* diffusion of the Ti vacancy along the coincidence interface of C54 TiSi2(001) with Si-terminated 3C-SiC(111), 3 surface cells matched to 7, twisted by 10.7°, SiC under 1.6% and 1% strain, shortest axis taken as a and longest as c: r2SCAN meta-GGA (remark: this method missed its lab check; an idealized interface) segregation energy relative to the same defect in bulk TiSi2 (negative = favourable) -2.17 eV
* (101) face of α-cristobalite SiO2 carrying 2.4 OTMS and 2.4 OH per nm², one impact of a neutral 25 eV Ar atom, along the surface normal, aiming point 0.1 Å from the uppermost Si atom, trajectory missing H 2.2 Å above the top by 0.87 Å and C 1.2 Å above the top by 1.28 Å, 0 K slab, depth d > 0 below the host's highest atom, d < 0 above it: r2SCAN molecular dynamics (remark: one trajectory, not a mean) depth of the incident particle at 1.2 fs -5.09 angstrom, depth of the incident particle at 7.1 fs -4.44 angstrom, depth of the incident particle at 13 fs -3.79 angstrom, depth of the incident particle at 19 fs -3.16 angstrom, depth of the incident particle at 26 fs -2.49 angstrom, depth of the incident particle at 33.1 fs -1.89 angstrom